Computed values

| formula | space group | system | theory | volume [A^3/atom] |
|---|---|---|---|---|
| Cs5KAsI3 | P21/c | - | r²SCAN | 51.2 |
| YGe3N3 | P1 | - | r²SCAN | 15.7 |
| Au2O in the cuprite structure | - | without spin polarization | r2SCAN+rVV10 | 17.3 |
| PtSnO6C | P21 | - | r2SCAN+rVV10 | 12.2 |
| NaBaWMoO6 | F-43m | - | r2SCAN+U | 13.0 |
| SnMoTi2 | Cmcm | - | r²SCAN | 17.1 |
| BiIn2BaSb | P2/m | - | r2SCAN+rVV10 | 36.0 |
| Zr2SrO5 | Fddd | - | r²SCAN | 13.9 |